Simulation summary

| formula | case | theory | remark | result |
|---|---|---|---|---|
| amorphous phase of InGaZnO4 (3 K/ps quench) | O atom (bonded to 1 Ga and 2 Zn; to 1 Ga and 3 Zn without the defect; 1.88 Å from the defect) at interstitial H (charge -1; as a hydroxyl; nearest metals Ga at 2.4 Å, In at 2.5 Å, Zn at 2.6 Å, In at 2.6 Å and Ga at 3.5 Å) | DFT-r2SCAN | such values missed their lab check; a learned potential made the glass; metals trap two of the electrons, and in HSE06 such forms are almost never as stable as charge +1; includes a lasting rearrangement of the glass | ¹⁷O quadrupole coupling constant (C_Q) -4.92 MHz; asymmetry η_Q of the quadrupole coupling tensor 0.53 |
| amorphous oxide with a metal composition of In:Ga:Zn = 3:1:2 | O atom (bonded to 1 In, 1 Ga and 2 Zn; 3.76 Å from the defect) at interstitial H (charge -1; as a hydroxyl; nearest metals Zn at 2.3 Å, Zn at 2.5 Å, In at 2.8 Å, In at 2.8 Å and Zn at 2.9 Å) | LAK on r2SCAN geometries | such values missed their lab check; a learned potential made the glass; it may ionize in a larger cell; metals trap two of the electrons, and in HSE06 such forms are almost never as stable as charge +1 | ¹⁷O quadrupole coupling constant (C_Q) -3.02 MHz |
| amorphous oxide with a metal composition of In:Ga:Zn = 2:2:1 | O atom (bonded to 1 Ga and 2 Zn at 1.85 to 2.01 Å), defect-free, melt-quenched sample 2 | r2SCAN with semicore states | such values missed their lab check; a learned potential made the glass; the sign means little, as η is near 1 | ¹⁷O quadrupole coupling constant (C_Q) -4.53 MHz |
| amorphous oxide with a metal composition of In:Ga:Zn = 4:1:1 | O atom (bonded to 4 In at 2.08 to 2.52 Å), defect-free, melt-quenched sample 2 | LAK on r2SCAN geometries | such values missed their lab check; a learned potential made the glass | ¹⁷O quadrupole coupling constant (C_Q) 2.96 MHz |